DFT results

Task: estimate the HSE06 hybrid DFT result for monoclinic Ba2AuI5 (C2/m).
Answer: volume 51.5 Å³ per atom

Q: What does GGA-PBE give for tetragonal CsNiRhTe2 (I-4m2)?
A: The volume is 28.2 Å³ per atom.

Q: What does HSE06, on r2SCAN's cells give for CsNaTe (P4/nmm)?
A: The rate of change of the HSE06 band gap with pressure is 193.1 meV per GPa.

Task: estimate the r2SCANh result for Th3PaO8 (Cmmm).
Answer: volume 14.4 Å³ per atom

Task: estimate the r2SCAN+rVV10 result for monoclinic TlCu3S2 (C2/m).
Answer: formation energy per atom -0.29 eV atom⁻¹
In the lab, it shows a formation enthalpy of -0.275 eV/atom (298 K, EMF).

Q: What does DFT-LDA give for orthorhombic calcium metatantalate (CaTa2O6) (Pmc21) (compare: structure)?
A: The calculated LDA band gap is 3.11 eV.
Experimentally, CaTa2O6 (phase not stated) has a band gap of 4.0 eV.

Task: estimate the r2SCAN+U result for melilite-type Ba2MnSi2O7 (remark: the magnetic order is undecided).
Answer: net spin moment 0.00 μB/atom

Q: What does GGA-PBE give for cubic ScHfFe4 (F-43m)?
A: The crystal density is 8.74 g/cc, the formation energy ΔEcp relative to the most competing phases is -5 meV per atom, the cohesive energy (E_coh) is 5.35 eV atom⁻¹ and the D(EF) is 0.64 per eV per atom.